Simulation summary

HfSiO₄ [#141], point defect Mn_Hf, charge -1, spin 2, about C2v symmetry, nucleus: Mn with 6 O at 1.97 to 2.22 Å, part of the defect and with the most spin / DD-PBE0 on HSE06 geometries (remark: not checked against measurements) / ⁵⁵Mn quadrupole coupling constant CQ 58.5 MHz